| compound | symmetry | functional | result |
|---|---|---|---|
| Ca$_2$(O$_2$)F$_5$ | Cmmm | r²SCAN | c-axis hole mass m$_h$,c 3.9 m_e |
| CsLiSeO3·2H2O | Cm | r²SCAN | hole band mass in a direction inclined at 3° to [001] 1.8 m_e; hole effective mass m$_h$* at 3° from the (100) normal 22 m_e |
| C12H10MgO5S | C2/c | r2SCAN+rVV10 | hole effective mass m$_h$* at 8° from the (100) normal 1.5 m_e; hole effective mass along the b axis 5.8 m_e; hole band mass in a direction inclined at 8° to [001] 25 m_e |
| Na$_2$Ti(PO$_4$)$_2$ | P$\bar{3}$ | r²SCAN | valence-band hole effective mass within the ab plane 7.7 m_e; c-axis hole mass m$_h$,c 4.7 m_e |
| FrLiSe | P4/nmm | r2SCAN+rVV10 | valence-band hole effective mass within the ab plane 1.1 m_e; c-axis hole mass m$_h$,c 9.3 m_e |
| Fr$_2$MgSe$_2$ | Ibam | r2SCAN+rVV10 | hole effective mass along the b axis 1.1 m_e; c-axis hole mass m$_h$,c 1.5 m_e; a-axis hole effective mass 2.2 m_e |
| Li6Co2OF11 | P1 | r2SCAN+U | hole effective mass m$_h$* at 12° from the (100) normal 20 m_e; hole mass m$_h$ at 15° off the b-axis 44 m_e |
| AcCoSeO$_6$ | P312 | r2SCAN+U | valence-band hole effective mass within the ab plane 3.5 m_e; c-axis hole mass m$_h$,c 4.4 m_e |
| KTaP2O6(P2O7) | P212121 | r²SCAN | hole effective mass along the b axis 7.8 m_e |
| Ba3Mo2O6N2 | R-3m | r²SCAN | valence-band hole effective mass within the ab plane 8.6 m_e; c-axis hole mass m$_h$,c 2.6 m_e |
| LiIrTl2H6 | P-3m1 | r²SCAN | valence-band hole effective mass within the ab plane 1.1 m_e; c-axis hole mass m$_h$,c 0.74 m_e |
| Na$_3$TmI$_6$ | C2 | r2SCAN+rVV10 | m* of holes at 4° from the normal to (001) 0.94 m_e; effective mass of holes at 4° to the a-axis 2.5 m_e; hole effective mass along the b axis 3.4 m_e |
| YH$_2$Cl | R$\bar{3}$m | r2SCAN+rVV10 | valence-band hole effective mass within the ab plane 0.17 m_e |
| Sr$_2$GaGeN | P2$_1$/m | r²SCAN | hole effective mass along the b axis 0.082 m_e; hole band mass in a direction inclined at 5° to [001] 1.0 m_e; hole effective mass m$_h$* at 5° from the (100) normal 2.6 m_e |
| GdNiB$_5$O$_{10}$ | P2$_1$/c | r2SCAN+U | hole effective mass along the b axis 6.6 m_e; effective hole mass along the ab-plane normal 10 m_e; a-axis hole effective mass 22 m_e |
| LiMg$_4$V$_3$O$_{12}$ | I$\bar{4}$2d | r²SCAN | valence-band hole effective mass within the ab plane 10 m_e |
| InO(OH) | Pmn21 | r²SCAN | c-axis hole mass m$_h$,c 1.4 m_e; a-axis hole effective mass 4.5 m_e; hole effective mass along the b axis 6.7 m_e |
| CsBa(CO$_3$)F | P$\bar{6}$m2 | r²SCAN | valence-band hole effective mass within the ab plane 3.7 m_e |
| Cs$_2$RbMn$_3$Cl$_9$ | R$\bar{3}$m | r2SCAN+U+rVV10 | valence-band hole effective mass within the ab plane 4.7 m_e |
| K3Pb2PaS6 | C2/m | r2SCAN+rVV10 | a-axis hole effective mass 0.67 m_e; hole effective mass along the b axis 0.69 m_e |
| TaSb$_3$O$_8$ | P1 | r²SCAN | hole mass m$_h$ at 2° off the b-axis 2.6 m_e; hole effective mass m$_h$* at 2° from the (100) normal 9.5 m_e |
| Hf$_2$ON$_2$ | P1 | r²SCAN | hole effective mass at 5° from [101] 1.2 m_e; hole effective mass at 14° from [011] 2.5 m_e; hole effective mass at 14° from [110] 4.2 m_e |
| PI$_3$ | P6$_3$ | r2SCAN+rVV10 | valence-band hole effective mass within the ab plane 6.1 m_e; c-axis hole mass m$_h$,c 1.6 m_e |
| Na$_2$SrOsCl$_8$ | P2/m | r2SCAN+rVV10 | hole effective mass at 9° from [101] 21 m_e; hole effective mass at 9° from [10$\bar{1}$] 48 m_e |